Calculated properties

SiCl on Co(0001) / rev-vdW-DF2 (remark: some starts fell apart, so it may be short-lived) / shortest bond from adsorbate Si to surface Co 2.22 Å / Si-Cl bond length within the adsorbate 2.06 Å
SiH3CH3* on Co/Si-terminated CoSi(100) / rev-vdW-DF2 / shortest bond from adsorbate Si to surface Co 2.23 Å / shortest bond from adsorbate Si to surface Si 2.54 Å / shortest bond from adsorbate H to surface Si 1.73 Å / shortest bond from adsorbate H to surface Co 1.53 Å / C-H bond length within the adsorbate 1.10 Å / C-Si bond length within the adsorbate 1.88 Å
SiH2Cl* on Co/Si-terminated CoSi2(110) / rev-vdW-DF2 / shortest bond from adsorbate Si to surface Co 2.29 Å / shortest bond from adsorbate Si to surface Si 2.34 Å / shortest bond from adsorbate H to surface Co 1.59 Å / longest Si-H bond length within the adsorbate 1.69 Å / Si-Cl bond length within the adsorbate 2.08 Å